Computed values

[LDA] Pt5SnSb (P4/mmm), at 6 GPa: average DOS within approximately ±0.2 eV of the Fermi level = 0.428 states/eV per atom